[PET-OMAD-S (machine-learned potential)] TiTaCN in R-3m: mean atomic volume = 10.2 Å^3/atom